| Crystal | Case | Method | Remark | Adsorption energy (negative if bound) [eV] |
|---|---|---|---|---|
| HNEtMe adsorbed on Si(100)-(2×1), with one Cl on each dimer atom | coverage 0.85 per nm², intact | ωB97M-V//r²SCAN+rVV10 | not checked against measurements | -0.32 |
| Si(nPr)Cl3 adsorbed on hydroxylated anatase TiO2(001), with 4.7 terminal OH per nm² | associative (non-dissociative) adsorption at 0.78 nm⁻² | ωB97M-V//r²SCAN+rVV10 | not checked against measurements; the real surface's reconstruction is left out | -0.85 |
| AlCl₃ on the bare Ge(111) (2×2) adatom–rest-atom surface | associative (non-dissociative) adsorption at 0.60 nm⁻² | rev-vdW-DF2//r²SCAN+rVV10 | the same calculation in r2SCAN+rVV10 missed its lab check; counts from the monomer, though the vapour can be largely dimers | -1.44 |
| AlMeCl2 adsorbed on Si0.5Ge0.5(100)-(2×1), with one H on each dimer atom | associative (non-dissociative) adsorption at 0.82 nm⁻² | RPBE-D3//r²SCAN+rVV10 | not checked against measurements; one random arrangement of the alloy; counts from the monomer, though the vapour can be largely dimers | -0.66 |